amorphous In-Ga mixed oxide with a molar In-to-Ga ratio of 3:1, O atom (neighbours Ga at 1.96 Å (which has 4 O), In at 2.07 Å (5 O), In at 2.08 Å (5 O); 3.62 Å from the defect) at interstitial H (charge -1; as H on metal; nearest metals Ga at 1.7 Å, In at 2.3 Å, Ga at 2.9 Å, Ga at 3.2 Å and In at 3.3 Å)
functional: HSE06 ΔSCF on r2SCAN geometries
remark: not checked against measurements; a learned potential made the glass; usually not the lowest form at this charge; without the cell's charged background, about 0.2 eV higher per unit of positive charge
ΔEB(O 1s) with respect to the pristine-film O average: -0.62 eV

θ-Al2O3 in C2/m, Al-site Si, charge 0, spin 1/2, on the Al site with 4 O at a mean 1.77 Å, about C1 symmetry, nucleus: Al with 6 O at 1.82 to 2.01 Å, 3.28 Å from the atom with the most spin
functional: r2SCAN on HSE06 geometries
remark: this charge is never the stable one; the isotropic part lacks core polarization
²⁷Al isotropic hyperfine coupling constant: 87.0 MHz
²⁷Al anisotropic hyperfine constant b (A∥ = a + 2b): 3.70 MHz

a 3-atom W cluster on bare RuAl(110), unreacted with the surface
functional: r2SCAN+rVV10
remark: this method missed its lab check; the slab's magnetism may be an artefact
energy of the heaped or upright form relative to the flat-lying form: 2.55 eV

Cu(CH3C(O)CHC(CH2)O) adsorbed on Al/Cu-terminated η2-CuAl(001) (axes b < c < a)
functional: RPBE//rev-vdW-DF2
remark: the same calculation in rev-vdW-DF2 missed its lab check
energy of formation from Cu(s), CH4(g), H2O(g) and H2(g): 5.37 eV

the product complex of the gas-phase abstraction Cu(P(CH3)3)Cp + O → Cu(P(CH2)(CH3)2)Cp + OH, triplet
functional: PW6B95-D3(BJ)//ωB97X-D3(BJ)
remark: not checked against measurements
enthalpy relative to the separated reactants at 298 K: -172.3 kJ/mol

amorphous In-Ga-Zn-O (In:Ga:Zn = 3:2:1), O atom (bonded to 1 In, 1 Ga and 1 Zn; 3.94 Å from the defect) at an O vacancy with one H 3.5 Å away (charge -1; as H on metal; the missing O was bonded to 1 Ga and 3 Zn; the metals nearest to the vacant site are Zn at 1.5 Å, Ga at 1.7 Å, Zn at 2.0 Å, In at 3.3 Å and Ga at 3.5 Å)
functional: DFT-r2SCAN
remark: not checked against measurements; a learned potential made the glass; metals trap two of the electrons, and in HSE06 such forms are almost never as stable as charge +1; without the cell's charged background, about 0.2 eV higher per unit of positive charge; with the core hole its sign may differ
initial-state O 1s core-level binding energy shift relative to the O average in the defect-free film: -0.39 eV
initial-state ΔBE(O 1s) vs. the same atom without the defect: -0.39 eV

the reaction 60/13 ZrAl3(s) + [Al(N(CH3)2)3]2(g) → 32/13 Al4C3(s) + 6 AlN(s) + 60/13 ZrC(s) + 18 H2(g)
functional: optB88-vdW//rev-vdW-DF2
remark: this method missed its lab check, putting depositions too far uphill
electronic energy of reaction: -15.01 eV
reaction Gibbs energy at 200 °C with all gaseous species at partial pressures of 1 bar: -27.85 eV
reaction Gibbs energy at 300 °C with all gaseous species at partial pressures of 1 bar: -29.66 eV
reaction Gibbs energy at 400 °C with all gaseous species at partial pressures of 1 bar: -31.51 eV

hexagonal GaN, complex formed by Ga-site Mn and the Li interstitial, charge +1, spin 2, about C1 symmetry, nucleus: Ga with 4 N at 1.89 to 2.01 Å and 1 Li at 2.33 Å, 3.4 Å from the atom with the most spin
functional: r2SCAN on HSE06 geometries
nuclear quadrupole coupling constant (NQCC) of gallium-69: -23.5 MHz
spin density integrated over the atom's Voronoi cell: 0.011 electrons

gas-phase dissociative ionization e⁻ + Se(NMe2)2 → Se(NMe2) + NMe2⁺ (rearranged) + 2 e⁻
functional: r2SCAN-D4//ωB97X-D3(BJ)
remark: not checked against measurements
thermodynamic energy threshold E_thr at 0 K: 7.53 eV

monoclinic HfO2, complex formed by Hf-site Lu and Hf-site Sn, charge 0, spin 1/2, about C1 symmetry, nucleus: Hf with 7 O at 2.03 to 2.21 Å, 2.21 Å from the atom with the most spin
functional: DFT-HSE06
spin density integrated over the atom's Voronoi cell: -0.006 electrons
p-orbital spin population in the atom's PAW sphere: -0.001 electrons
integrated d spin density inside the atomic PAW sphere: -0.005 electrons

Ga2O3 in the amorphous state, O atom (bonded to 3 Ga at 1.81 to 2.01 Å), sample 6, generated by quenching, no defect introduced
functional: HSE06 on r2SCAN geometries
remark: such values missed their lab check; a learned potential made the glass
C_Q(¹⁷O): 5.58 MHz

Y2O3 in the amorphous state, reaction Y-O + H2 → Y-H + H-O of one molecule with one Y-O bond, one 2.28 Å Y–O bond selected for low product energy, attacked Y with 6 O neighbours, leaving O with 4 Y neighbours at 89°, 100° and 134° to the bond
functional: r2SCAN+rVV10
remark: a learned potential made the glass
zero-point energy correction to the pre-reaction complex energy (relative to the free gas and the empty glass): 0.17 eV

periclase (MgO), complex formed by O-site F and the H interstitial, charge +1, spin 1/2, about C3v symmetry, nucleus: F with 1 H at 1.98 Å and 3 Mg at 2.05 Å, part of the defect, 1.98 Å from the atom with the most spin
functional: DFT-HSE06
remark: this charge is never the stable one; in a test radical the isotropic part was over 25% off the all-electron value
Fermi contact hyperfine constant for ¹⁹F: 537 MHz
¹⁹F axial hyperfine parameter (A∥ − a_iso)/2: 92.6 MHz

diamond cubic Si in Fd-3m, In on Si's site next to interstitial Ni, charge +1, atom: Si with 1 Ni at 2.32 Å, 3 Si at 2.33 to 2.36 Å and 1 In at 2.73 Å, 2.3 Å from the defect
functional: HSE06 ΔSCF on r2SCAN geometries
remark: such values missed their lab check; one k-point can split like atoms by about 0.3 eV; the frozen core may make Si's shifts 10 to 20% too large; less sure, as charge may have moved towards the hole
Si 2p binding energy shift with respect to the pristine bulk: 0.22 eV

amorphous In-Ga-Zn-O (In:Ga:Zn = 1:2:1), O atom (bonded to 1 In, 1 Ga and 1 Zn at 1.83 to 2.16 Å), sample 5, generated by quenching, no defect introduced
functional: HSE06 on r2SCAN geometries
remark: such values missed their lab check; a learned potential made the glass
C_Q(¹⁷O): 6.59 MHz

4H-SiC, Si-site Ir, 4H polytype, charge -2, spin 3/2, on the hexagonal site of Si, about C3v symmetry, nucleus: C with 4 Si at 1.86 to 1.91 Å, 4.77 Å from the atom with the most spin, mean of 6 alike
functional: DFT-HSE06
carbon-13 contact hyperfine coupling: 7.88 MHz
b(¹³C) (where A∥ = a + 2b): 0.81 MHz
spin density integrated over the atom's Voronoi cell: 0.022 electrons
net s-electron spin within the atom's projector augmented-wave sphere: 0.004 electrons
p-orbital spin population in the atom's PAW sphere: 0.011 electrons